PdHgRh2O6 [Cmmm], phosphorus atom occupying an oxygen lattice site (P_O) (2-fold site), 1 of 18 replaced / r²SCAN+D3(BJ) / substitution energy: 1.90 eV
LaScPt2Zn [I-4m2], (100)-oriented surface, film thickness 6.1 Å / HSE (remark: doubtful: it includes the strain energy of another functional's geometry) / surface energy: 1.19 J/m2